Calculated properties

With PBEsol, we obtain for MnFePtPd (Imm2, orthorhombic) (on the lattice of MnFePtNi) a total magnetic moment per atom of 0.00 Bohr magnetons per atom. With PBEsol, we obtain for Eu2MgZnAl6 (C222, orthorhombic) (+3% biaxial strain in the (100) plane) (remark: doubtful) a mean density of states in a window of roughly ±0.2 eV centred on EF of 0.801 states/eV per atom. With PBEsol, we obtain for Mg2FeCu3 (R-3m, rhombohedral) (remark: not the ground state) a mean density of states in a window of roughly ±0.2 eV centred on EF of 0.714 states/eV per atom, a near-EF spin polarization of -54.02 % and a largest atomic spin magnetic moment of 2.339 μB. With r2SCAN, we obtain for MoIr2Co (Ama2, orthorhombic) a volume per atom of 13.7 Å3/atom. With rev-vdW-DF2, we obtain for NbSe2 (P63mc) a mean density of states in a window of roughly ±0.4 eV centred on EF of 0.741 states/eV per atom. Calculations on La3Au2 (I4/mmm) with OFR2 yield a calculated E_gap of 0.00 eV. Calculations on germanium(IV) sulfide (GeS2) (P42/nmc, tetragonal) (at 2 GPa) with rVV10 (remark: doubtful) yield an orientationally averaged effective hole mass (harmonic average) of 1.274 m_e. With r2SCAN, we obtain for Mn2CoSi3 (Cmmm, orthorhombic) (+1.5% uniaxial strain along [100]) (remark: doubtful: the average over energy may be far from the value at the Fermi level itself, and can even change the other way) a mean density of states in a window of roughly ±0.4 eV centred on EF of 0.364 states/eV per atom. With PBEsol, we obtain for Na4Y2ScInS8 (C2/m, monoclinic) (+1% biaxial strain in the (100) plane) a median energy of optical excitations of 5.410 eV, an E(ε) − E(0) of 1.248 meV atom⁻¹ and a mean biaxial stress (tension positive) of 1.056 GPa. Calculations on germanium diarsenide (GeAs2) (Pa-3, cubic) with vdW-DF-cx yield a volume per atom of 20.7 Å3/atom. Calculations on Be6CdHgTe8 (F-43m, cubic) with PBEsol (remark: doubtful) yield an ε∞ (isotropic average) of 8.592 and a direction-averaged n(0) of 2.931. With GLLB-SC, we obtain for SnPt3S8 (C2/m, monoclinic) (+2.4% biaxial strain in the (100) plane) an orientationally averaged effective hole mass (harmonic average) of 0.863 m_e. With vdW-DF2, we obtain for Mg3BN3 (P4/mmm) (+0.5% uniaxial strain along [001]) an E(ε) − E(0) of 0.205 meV atom⁻¹ and a σ_uniaxial (tensile > 0) of 1.130 GPa. Calculations on HfFeIr2Co2Ga2 (P-4m2) with HISS yield a mean density of states in a window of roughly ±0.2 eV centred on EF of 0.179 states/eV per atom, a near-EF spin polarization of 99.84 % and a largest atomic spin magnetic moment of 3.422 μB. With PBEsol, we obtain for LaYAl2O6 (R32, rhombohedral) a ΔHf of -3.43 eV/atom. With SevenNet-0+D3(BJ) (machine-learned potential), we obtain for Ba2ScBiHf2O9 (Cmmm, orthorhombic) a volume per atom of 14.2 Å3/atom. With PBEsol, we obtain for manganese monosulfide (MnS) (P63/mmc, hexagonal) (remark: not the ground state) a mass density of 5.838 g cm⁻³, an avg. NN distance rNN of 2.318 Å, a lattice parameter a of 3.168 Å, a c of 5.694 Å and an average of the 6 shortest interatomic distances from the S site of 2.318 Å. In experiments on MnS (α, cubic, Fm-3m), the density is 4 g/cm³ (298 K). With r2SCAN, we obtain for Hf4MnCu (P4/mmm, tetragonal) (+0.5% uniaxial strain along [100]) a mean density of states in a window of roughly ±0.2 eV centred on EF of 1.014 states/eV per atom, a near-EF spin polarization of -45.85 % and a largest atomic spin magnetic moment of 2.470 μB. With r2SCAN, we obtain for Ti2MoGe2Si4 (C222, orthorhombic) (-0.75% biaxial strain in the (100) plane) a lattice parameter a of 4.770 Å, a lattice parameter b of 8.210 Å, a c of 6.499 Å, a mass density of 5.863 g cm⁻³, an avg. NN distance rNN of 2.532 Å and a shortest Ge–neighbor distance in the first coordination shell of 2.570 Å. Calculations on Ca2PbCl6 (P-31m, trigonal) (+0.75% biaxial strain in the (0001) plane) with HSE06+D3 yield a volume per atom of 30.1 Å3/atom. Calculations on HfZr2Pd4As4 (Pm) (+2.25% uniaxial strain along [001], other dimensions held) with PET-MAD-S 1.6 (machine-learned potential) yield an E(ε) − E(0) of 5.871 meV atom⁻¹ and a σ_uniaxial (tensile > 0) of 4.431 GPa. Calculations on As8Te3 (R-3m) with LDA (remark: doubtful: the k-mesh, or the interpolation on it, may be too coarse) yield a mean density of states in a window of roughly ±0.4 eV centred on EF of 0.176 states/eV per atom. Calculations on HfTi5Sn4 (P4/m, tetragonal) (-0.75% biaxial strain in the (001) plane) with revTPSS yield a mean density of states in a window of roughly ±0.2 eV centred on EF of 0.902 states/eV per atom. With PBEsol, we obtain for sodium ferrate(V) (Na3FeO4) (I4/mmm, tetragonal) (remark: not the ground state) a calculated E_gap of 0.00 eV. Calculations on InAl7N2P6 (Pmm2, orthorhombic) (-1.2% uniaxial strain along [010]) with GFN1-xTB (tight binding) yield a volume per atom of 19.9 Å3/atom. Calculations on Nb3CoNi2Si3 (P3m1, trigonal) with MACE-MPA-0 (machine-learned potential) yield an arithmetic mean of the Voigt and Reuss shear moduli of 55.61 GPa, a Hill Young's modulus EH of 149.9 GPa, an elastic stiffness constant C11 of 228.6 GPa, an elastic stiffness constant C12 of 121.5 GPa, an elastic stiffness constant C13 of 140.2 GPa and an elastic stiffness constant C33 of 219.7 GPa. With r2SCAN, we obtain for Sn3As4 (P-43m, cubic) (at 1 GPa) a lattice parameter a of 5.774 Å, a mass density of 5.656 g cm⁻³, an avg. NN distance rNN of 2.641 Å, a shortest Sn–neighbor distance in the first coordination shell of 2.641 Å, a maximum distance from Sn to its first-shell neighbors of 2.641 Å and a ΔV/V0 of -2.208 %. Calculations on gray As (R-3m) (+2% uniaxial strain along [1-100], other dimensions held) with vdW-DF3-opt2 yield an E(ε) − E(0) of 3.442 meV atom⁻¹ and a σ_uniaxial (tensile > 0) of 2.553 GPa. With revTPSS, we obtain for ScAl3N4 (Amm2) (C2 order) a median energy of optical excitations of 7.006 eV. Calculations on LiLuNiPb (F-43m, cubic) (+1% biaxial strain in the (001) plane) with rev-vdW-DF2 (remark: doubtful: the gap is so narrow that the bands may be inverted) yield an orientationally averaged effective hole mass (harmonic average) of 0.220 m_e. With PBEsol, we obtain for Ti2FeAuCo2Al2 (P-4m2) (-1.5% biaxial strain in the (001) plane) a total magnetic moment per atom of 0.00 Bohr magnetons per atom. With OFR2, we obtain for NaLiVF6 (P312, trigonal) a mean density of states in a window of roughly ±0.2 eV centred on EF of 0.849 states/eV per atom, a near-EF spin polarization of 100 % and a largest atomic spin magnetic moment of 0.986 μB.